In-Ga-Zn oxide (amorphous, 1:3:6 metal atomic ratio), metal with a share of the trapped electrons at an O vacancy holding one H (charge -1; with two electrons trapped on metals)
functional: HSE06 ΔSCF on r2SCAN geometries
remark: not checked against measurements; a learned potential made the glass; some sites may ionize in a larger cell; some sites aren't minima in HSE06; some sites include a lasting rearrangement of the glass; most sites are probably less stable than at charge +1
Ga 2p XPS BE shift variability between sites where the probed atom is Ga (1 SD, n = 23): 0.24 eV

amorphous Ga-Zn-O with Ga:Zn = 2:1, metal atom (of those within 4 Å) whose 1s level changes most at interstitial H (charge +1)
functional: HSE06 ΔSCF on r2SCAN geometries
remark: not checked against measurements; a learned potential made the glass; some sites include a lasting rearrangement of the glass
Ga 2p XPS BE shift variability between sites where the probed atom is Ga (1 SD, n = 19): 0.34 eV
Zn 2p XPS BE shift variability between sites where the probed atom is Zn (1 SD, n = 13): 0.34 eV